GeSi2 [Pmna], (001) facet, 11.0 Å film, hydrogen-capped by sX-LDA → theoretical energy gap 1.2 eV